{"compound": "AgAu3Al4O8", "space_group": "R-3m, no. 166", "method": "BLYP+D3(BJ)", "hole conductivity effective mass (directional harmonic mean) [m0]": 0.484, "Voigt–Reuss–Hill shear modulus [GPa]": 57.72, "aggregate Young's modulus Y (VRH) [GPa]": 155.1, "elastic modulus C11 [GPa]": 302.5, "elastic modulus C12 [GPa]": 82.44}